Simulation summary

We ran r2SCAN on a calcium atom occupying a lanthanum lattice site (Ca_La) in LaAlB2O6 (R-3, No. 148) (1 in 4) and found that its unit-cell edge length a is 4.787 Å, its unit-cell parameter c is 15.79 Å, its avg. dopant–NN distance (6 neighbors) is 2.432 Å and its relative change in volume per atom is -0.962 %.
When the (100) facet of SrAg2GaGe (I4mm, No. 107) (9.0 Å film) is calculated with PBEsol+D3(BJ), the work function φ is 3.61 eV.
We ran r2SCAN on the (10-10) facet of YScIr (P-62m, No. 189) (12.2 Å film) and found that its average distance from each atom to its closest neighbor is 2.722 Å, its z_max − z_min of the slab's atomic positions is 11.07 Å and its closest atom–atom distance is 2.480 Å.
We ran rVV10 on YHSe2 (P2_1/m, No. 11) and found that its computed energy band gap is 1.47 eV.
When Li substituting for Ga in AgGaTe2 (I-42d) (1 in 8) is calculated with r2SCAN, the substitution energy is 0.27 eV.
When CuGa5 (I4/mcm, No. 140) is calculated with LAK (remark: doubtful), the electronic density of states near the Fermi level (within about 0.4 eV) is 0.301 states/eV per atom.
We ran PBEsol on a neutral fluorine monovacancy (V_F) (site 2 of 2) in Rb3BiF6 (R3, No. 146) (30-atom cell, from the pure elements) and found that its ΔEf is 5.12 eV.
We ran r2SCAN+rVV10 on Sc2NiIn2Sn4 (Cmmm, No. 65) and found that its mean atomic volume is 21.9 Å3/atom.
When HfZn3AlGa2 (C2/m, No. 12) is calculated with r2SCAN, the mean atomic volume is 17.7 Å3/atom.
When TaRhCoZn (F-43m, No. 216) is calculated with HSE06, the computed energy band gap is 0.00 eV.
When Bi substituting for W (next to 1 S and 5 Se) in TaW3S3Se5 (P1) (1 in 6) is calculated with HSE06+D3(BJ) (remark: doubtful: it includes the strain energy of another functional's geometry), the substitution energy is 5.63 eV.
We ran HSE12+SOC on the (110) facet of ZrIr2Zn (Fm-3m, No. 225) (6.6 Å film) and found that its computed energy band gap is 0.00 eV.